## CoNi (R-3m)
r2SCAN results
quadrupole coupling size (Ni): 2.62 MHz
highest NQR line (Ni): 1.31 MHz

## K2LiMnP2 (Ibam)
r2SCAN results
quadrupole coupling size (Li): 0.131 MHz
highest NQR line (Li): 0.066 MHz
field gradient Vzz (Mn): 2.20 ×10²¹ V/m²
field gradient's asymmetry (Mn): 0.91
quadrupole coupling size (Mn): 17.6 MHz
highest NQR line (Mn): 4.71 MHz

## K2Na2IO6 (C2/m)
r2SCAN results
quadrupole coupling size (Na): 3.69 MHz
highest NQR line (Na): 1.85 MHz
field gradient Vzz (I): -7.74 ×10²¹ V/m²
field gradient's asymmetry (I): 0.10
quadrupole coupling size (I): 129 MHz
highest NQR line (I): 38.6 MHz

## SrRuPF (P4/nmm)
r2SCAN results
quadrupole coupling size (Ru): 57.5 MHz
highest NQR line (Ru): 17.3 MHz
field gradient Vzz (P): -3.01 ×10²¹ V/m²
field gradient's asymmetry (P): 0.00
field gradient Vzz (F): 1.20 ×10²¹ V/m²
field gradient's asymmetry (F): 0.00

## ScHf2ZnN (P4/mmm)
r2SCAN results
quadrupole coupling size (Hf): 3445 MHz
highest NQR line (Hf): 731 MHz
field gradient Vzz (Zn): -0.27 ×10²¹ V/m²
field gradient's asymmetry (Zn): 0.00
quadrupole coupling size (Zn): 0.783 MHz
highest NQR line (Zn): 0.235 MHz

## Sr2InNbO6 (C2/m)
r2SCAN results
quadrupole coupling size (In): 24.5 MHz
highest NQR line (In): 4.03 MHz
field gradient Vzz (Nb): 1.29 ×10²¹ V/m²
field gradient's asymmetry (Nb): 0.66
quadrupole coupling size (Nb): 9.94 MHz
highest NQR line (Nb): 1.60 MHz

## V2Pd8In (C2/m)
r2SCAN results
quadrupole coupling size (In): 96.5 MHz
highest NQR line (In): 16.1 MHz

## TaMoPt6 (Pmm2)
r2SCAN results
quadrupole coupling size (Mo): 1.24 MHz
highest NQR line (Mo): 0.342 MHz

## CoIn2TeO8 (Cmmm)
r²SCAN+U results
quadrupole coupling size (In): 58.3 MHz
highest NQR line (In): 9.60 MHz
field gradient Vzz (Te): 3.97 ×10²¹ V/m²
field gradient's asymmetry (Te): 0.13

## CaMg(HAsO4)2·2H2O (P-1)
r²SCAN+rVV10 results
quadrupole coupling size (Mg): 4.87 MHz
highest NQR line (Mg): 1.41 MHz

## RbPaSe2Cl (P21/m)
r²SCAN+rVV10 results
quadrupole coupling size (Cl): 6.71 MHz
highest NQR line (Cl): 3.37 MHz

## TmCrO4 (I4_122)
r²SCAN+U results
quadrupole coupling size (O): 2.59 MHz
highest NQR line (O): 0.685 MHz

## ZnMnPa2O8 (C2)
r2SCAN results
quadrupole coupling size (Mn): 17.7 MHz
highest NQR line (Mn): 5.17 MHz

## HfCrP (Pnma)
r2SCAN results
quadrupole coupling size (Cr): 5.96 MHz
highest NQR line (Cr): 3.21 MHz
field gradient Vzz (P): 1.35 ×10²¹ V/m²
field gradient's asymmetry (P): 0.66

## Ti3NiIr2InAl2 (Amm2)
r2SCAN results
quadrupole coupling size (In): 171 MHz
highest NQR line (In): 28.2 MHz
field gradient Vzz (Al): 1.39 ×10²¹ V/m²
field gradient's asymmetry (Al): 0.38
quadrupole coupling size (Al): 4.93 MHz
highest NQR line (Al): 1.44 MHz

## LiMoP2O7 (P2_1)
r²SCAN+U results
quadrupole coupling size (Mo): 0.968 MHz
highest NQR line (Mo): 0.265 MHz

## Ni2SbTe (P-6m2)
r2SCAN results
quadrupole coupling size (Sb): 138 MHz
highest NQR line (Sb): 41.4 MHz
field gradient Vzz (Te): 3.52 ×10²¹ V/m²
field gradient's asymmetry (Te): 0.00

## CaCuSeF (P4/nmm)
r2SCAN results
quadrupole coupling size (Cu): 2.59 MHz
highest NQR line (Cu): 1.30 MHz
field gradient Vzz (Se): 3.31 ×10²¹ V/m²
field gradient's asymmetry (Se): 0.00
field gradient Vzz (F): 0.66 ×10²¹ V/m²
field gradient's asymmetry (F): 0.00

## C11H8ClN3O (P-1)
r²SCAN+rVV10 results
quadrupole coupling size (Cl): 68.7 MHz
highest NQR line (Cl): 34.4 MHz

## CaLaMnTiO6 (Pc)
r²SCAN+U results
quadrupole coupling size (La): 55.8 MHz
highest NQR line (La): 11.1 MHz
field gradient Vzz (Mn): 6.04 ×10²¹ V/m²
field gradient's asymmetry (Mn): 0.21
quadrupole coupling size (Mn): 48.2 MHz
highest NQR line (Mn): 14.3 MHz

## Cu3TeS3Cl (R3m)
r2SCAN results
quadrupole coupling size (Cl): 15.7 MHz
highest NQR line (Cl): 7.84 MHz

## ScZrCSe (P-3m1)
r2SCAN results
quadrupole coupling size (Zr): 3.41 MHz
highest NQR line (Zr): 1.02 MHz
field gradient Vzz (Se): 6.26 ×10²¹ V/m²
field gradient's asymmetry (Se): 0.00

## CaRuCu (Imma)
r2SCAN results
quadrupole coupling size (Ru): 179 MHz
highest NQR line (Ru): 53.7 MHz
field gradient Vzz (Cu): -6.33 ×10²¹ V/m²
field gradient's asymmetry (Cu): 0.18
quadrupole coupling size (Cu): 33.7 MHz
highest NQR line (Cu): 16.9 MHz

## Mg2ScTi3S8 (R-3m)
r2SCAN results
quadrupole coupling size (Sc): 2.33 MHz
highest NQR line (Sc): 0.500 MHz
field gradient Vzz (Ti): 5.02 ×10²¹ V/m²
field gradient's asymmetry (Ti): 0.61
quadrupole coupling size (Ti): 30.0 MHz
highest NQR line (Ti): 6.18 MHz

## Hf2CrB2 (P4/mbm)
r2SCAN results
quadrupole coupling size (Cr): 17.0 MHz
highest NQR line (Cr): 8.51 MHz
field gradient Vzz (B): 0.10 ×10²¹ V/m²
field gradient's asymmetry (B): 0.89
quadrupole coupling size (B): 0.098 MHz
highest NQR line (B): 0.055 MHz

## ZrTi2Ta (P4/mmm)
r2SCAN results
quadrupole coupling size (Ti): 4.85 MHz
highest NQR line (Ti): 1.04 MHz
field gradient Vzz (Ta): 14.4 ×10²¹ V/m²
field gradient's asymmetry (Ta): 0.00
quadrupole coupling size (Ta): 1104 MHz
highest NQR line (Ta): 237 MHz

## Zr4GeP (P4/mcc)
r2SCAN results
quadrupole coupling size (Ge): 62.7 MHz
highest NQR line (Ge): 10.5 MHz
field gradient Vzz (P): 7.57 ×10²¹ V/m²
field gradient's asymmetry (P): 0.00

## VNiP (P-62m)
r2SCAN results
quadrupole coupling size (Ni): 5.07 MHz
highest NQR line (Ni): 2.62 MHz

## Hf2Ta2Rh (I4/mmm)
r2SCAN results
quadrupole coupling size (Ta): 1560 MHz
highest NQR line (Ta): 334 MHz
field gradient Vzz (Rh): -7.03 ×10²¹ V/m²
field gradient's asymmetry (Rh): 0.00

## CaMgPd (P-62m)
r2SCAN results
quadrupole coupling size (Mg): 3.02 MHz
highest NQR line (Mg): 0.833 MHz

## Nb3AsTe3 (P6_3/m)
r2SCAN results
quadrupole coupling size (As): 1.95 MHz
highest NQR line (As): 0.974 MHz
field gradient Vzz (Te): -13.8 ×10²¹ V/m²
field gradient's asymmetry (Te): 0.03

## Ca2Pd6As2P3 (I4/mmm)
r2SCAN results
quadrupole coupling size (As): 79.2 MHz
highest NQR line (As): 39.6 MHz